Calculated properties

We ran rev-vdW-DF2 on AlH(CH3) adsorbed on Al-terminated RuAl(100) precovered with 22.3 Ru per nm² (1.07 nm² cell) (remark: a bond is so stretched that an adsorbate may be little more than its pieces; the program warned about an electronic state; the layer is metastable) and found that its shortest bond from adsorbate Al to surface Ru is 2.51 Å, its shortest bond from adsorbate C to surface Ru is 2.18 Å, its shortest bond from adsorbate H to surface Ru is 1.65 Å, its Al-C bond length within the adsorbate is 2.28 Å and its longest C-H bond length within the adsorbate is 1.13 Å. When an O atom (bonded to 3 In and 1 Zn; 3.36 Å from the defect) at interstitial H (charge +1; as a hydroxyl; nearest metals In at 2.6 Å, In at 2.6 Å, In at 2.7 Å, Ga at 2.8 Å and In at 3.0 Å) in amorphous phase of In-Ga-Zn-O with 4:2:3 cation stoichiometry is calculated with r2SCAN (remark: such values missed their lab check; a learned potential made the glass), the quadrupole coupling C_Q of ¹⁷O is -2.47 MHz and the field-gradient asymmetry η is 0.57.